DFT results

compound & space group & functional & result \\
\hline
Al$_3$MgY$_4$ & P4/mmm & DFT (r2SCAN) & Y-site V$_{zz}$ -0.57 ×10²¹ V/m²; (V$_{xx}$ − V$_{yy}$)/V$_{zz}$ at the Y site 0.74; Mg-site V$_{zz}$ 0.32 ×10²¹ V/m²; (V$_{xx}$ − V$_{yy}$)/V$_{zz}$ at the Mg site 0.00; absolute value of the nuclear quadrupole coupling constant of magnesium 1.54 MHz; highest NQR transition frequency for Mg 0.463 MHz \\
GaHfTiZn & I$\bar{4}$m2 & DFT (r2SCAN) & Ga-site V$_{zz}$ -5.62 ×10²¹ V/m²; (V$_{xx}$ − V$_{yy}$)/V$_{zz}$ at the Ga site 0.03; absolute value of the nuclear quadrupole coupling constant of gallium 23.2 MHz; highest NQR transition frequency for Ga 11.6 MHz \\
La$_2$Se$_4$Yb & I$\bar{4}$2d & r2SCAN+rVV10 & La-site V$_{zz}$ 5.95 ×10²¹ V/m²; (V$_{xx}$ − V$_{yy}$)/V$_{zz}$ at the La site 0.18; absolute value of the nuclear quadrupole coupling constant of lanthanum 29.6 MHz; highest NQR transition frequency for La 6.33 MHz; Se-site V$_{zz}$ -3.26 ×10²¹ V/m²; (V$_{xx}$ − V$_{yy}$)/V$_{zz}$ at the Se site 0.60 \\
CuPN2 & I-42d & DFT (r2SCAN) & Cu-site V$_{zz}$ 4.73 ×10²¹ V/m²; (V$_{xx}$ − V$_{yy}$)/V$_{zz}$ at the Cu site 0.00; absolute value of the nuclear quadrupole coupling constant of copper 25.2 MHz; highest NQR transition frequency for Cu 12.6 MHz; P-site V$_{zz}$ -0.87 ×10²¹ V/m²; (V$_{xx}$ − V$_{yy}$)/V$_{zz}$ at the P site 0.00 \\
Cl$_6$ErInPb & P$\bar{3}$1c & r2SCAN+rVV10 & Pb-site V$_{zz}$ 6.01 ×10²¹ V/m²; (V$_{xx}$ − V$_{yy}$)/V$_{zz}$ at the Pb site 0.00; In-site V$_{zz}$ 0.94 ×10²¹ V/m²; (V$_{xx}$ − V$_{yy}$)/V$_{zz}$ at the In site 0.00; absolute value of the nuclear quadrupole coupling constant of indium 17.6 MHz; highest NQR transition frequency for In 2.94 MHz \\
Co$_3$GeSi$_2$ & P6/mmm & DFT (r2SCAN) & Co-site V$_{zz}$ -4.82 ×10²¹ V/m²; (V$_{xx}$ − V$_{yy}$)/V$_{zz}$ at the Co site 0.35; absolute value of the nuclear quadrupole coupling constant of cobalt 49.0 MHz; highest NQR transition frequency for Co 10.4 MHz; Ge-site V$_{zz}$ 31.0 ×10²¹ V/m²; (V$_{xx}$ − V$_{yy}$)/V$_{zz}$ at the Ge site 0.00 \\
I$_2$MnO$_6$ & P2$_1$ & DFT (r2SCAN) & Mn-site V$_{zz}$ 2.22 ×10²¹ V/m²; (V$_{xx}$ − V$_{yy}$)/V$_{zz}$ at the Mn site 0.58; absolute value of the nuclear quadrupole coupling constant of manganese 17.7 MHz; highest NQR transition frequency for Mn 5.02 MHz \\
B$_2$HfMn$_2$ & I4/mmm & DFT (r2SCAN) & Hf-site V$_{zz}$ -14.0 ×10²¹ V/m²; (V$_{xx}$ − V$_{yy}$)/V$_{zz}$ at the Hf site 0.00; absolute value of the nuclear quadrupole coupling constant of hafnium 1143 MHz; highest NQR transition frequency for Hf 245 MHz; Mn-site V$_{zz}$ 4.01 ×10²¹ V/m²; (V$_{xx}$ − V$_{yy}$)/V$_{zz}$ at the Mn site 0.00 \\